Calculated properties

| crystal | case | functional | remark | result |
|---|---|---|---|---|
| Si(111) surface with each topmost Si atom bonded to one H atom | etch step (*Si)GeI3 → *SiI + GeI2(g) (GeI2 leaving), cell area 1.15 nm² | r2SCAN+rVV10 | its k-points omit Γ, so the gap may be too wide | highest occupied orbital energy of the initial slab on the absolute vacuum scale -5.56 eV; lowest unoccupied level of the slab relative to the vacuum level before reaction -4.14 eV; top of the slab's occupied states relative to vacuum at the end of the step, with any evolved gas removed -5.22 eV |
| (101)-oriented SiO₂ in the alpha-cristobalite phase with 4.9 surface F atoms per nm² | etch step (*O)SiF3 + CHF3(g) → *OCHF2 + SiF4(g) (CHF3 breaking the last Si-O back bond; once the site has reacted with 2 HF), cell area 1.63 nm² | r2SCAN+rVV10 | - | highest occupied orbital energy of the initial slab on the absolute vacuum scale -9.17 eV; lowest unoccupied level of the slab relative to the vacuum level before reaction -2.26 eV; Δμ_z per cell (TS − initial surface, z pointing out of the surface) -0.01 e Å |